Simulation summary

Compound  Case  Method  Remark  Stable charge state across the a-Si3N4 band gap [e]
an N dangling bond (backed by two Si) with added H near the interface of SiO2 on Si3N4  2.9 Å into the amorphous Si3N4 from interface 2  HISS  one site in one model; shallow levels aren't counted; a lower structure may be missing  0.00